{"formula": "monoclinic HfO2(-111) hydroxylated to 2.3 bridged and 2.3 terminal OH groups/nm²", "case": "surface O atom (bonded to 2 Hf, and to Hf of the adsorbate; 0.6 Å below the adsorbate-free surface's top heavy atom) beside the adsorbed product of the step O-H* + O-HfCl3* → (O)2HfCl2* + HCl (earlier: HfCl4 binds at O-H and loses Cl as HCl), coverage 0.76 per nm²", "xc": "r2SCAN ΔSCF on r2SCAN+rVV10 geometries", "remark": "its lab check passed, but had no case like this; the product may have lower forms", "core-level O 1s binding energy (from the vacuum level of the adsorbate-free surface, calibrated to one measured line) [eV]": 535.76, "core-level O 1s binding-energy shift (relative to the substrate's own line) [eV]": 0.56, "initial-state part of the O 1s shift (relative to the substrate's own line) [eV]": 0.35, "final-state (screening) part of the O 1s shift (relative to the substrate's own line) [eV]": 0.21}
{"formula": "α-cristobalite SiO2(101) slab with single (Q3) silanols at a coverage of 4.9 nm⁻²", "case": "O atom (in a molecule with no bond to the surface; bonded to H and C; accepting 2 H bonds from O, donating an H bond to O) of intact adsorbed MeOH, coverage 0.61 per nm²", "xc": "r2SCAN ΔSCF on r2SCAN+rVV10 geometries", "remark": "its lab check passed, but had no case like this", "core-level O 1s binding energy (from the vacuum level of the adsorbate-free surface, calibrated to one measured line) [eV]": 539.13, "core-level O 1s binding-energy shift (relative to the substrate's own line) [eV]": 1.15, "initial-state part of the O 1s shift (relative to the substrate's own line) [eV]": 0.68, "final-state (screening) part of the O 1s shift (relative to the substrate's own line) [eV]": 0.47}
{"formula": "amorphous Al2O3 with 7.2 OH groups/nm²", "case": "surface O atom (bonded to H and 2 Al; donating an H bond to O; 2.5 Å below the adsorbate-free surface's top heavy atom) beside intact adsorbed HfF4, coverage 0.90 per nm²", "xc": "PBEsol ΔSCF on r2SCAN+rVV10 geometries", "remark": "its lab check passed, but had no case like this; one small patch, and a learned potential made the glass; the surface is metastable, as it has a lower form; a bond of the surface opens", "core-level O 1s binding energy (from the vacuum level of the adsorbate-free surface, calibrated to one measured line) [eV]": 538.01, "core-level O 1s binding-energy shift (relative to the substrate's own line) [eV]": 1.96}